DFT results

With one-shot HSE06 on r2SCAN+rVV10 orbitals and geometries, we obtain for a free-standing (001) slab of polar orthorhombic (Pca21) ZrO₂ with 6 cation layers (polar axis ∥ c, 1×2 cell (53 Å²), per cell: 2 OH⁻ added on the (+) face, as many H⁺ on the (−) face, 2 mid-film Zr replaced by Sm, 1 O vacancy) (remark: not checked against measurements; the doped film is only metastable; includes a rearrangement of a face) a solution energy of Sm taking up bixbyite Sm₂O₃ and giving off monoclinic ZrO₂ of -0.122 eV per Sm.